Calculated properties

1. BaCu2B2O6 (space group I4/mcm): MACE-MPA-0 (machine-learned potential) (remark: not the ground state) VRH shear modulus G 22.25 GPa, E_VRH 58.89 GPa, elastic stiffness coefficient c11 192.6 GPa, elastic stiffness coefficient c12 87.29 GPa, elastic stiffness coefficient c13 17.49 GPa, elastic stiffness coefficient c33 40.43 GPa